crystal  space group  system  functional  harmonic mean of the directional hole effective masses [m_e]
AlGaN₂  P-4m2, #115  SL with (m, n) = (4, 4)  DFT-PBEsol  0.706
Zn₂SeS  Pmn2₁, #31  -  optB88-vdW  0.328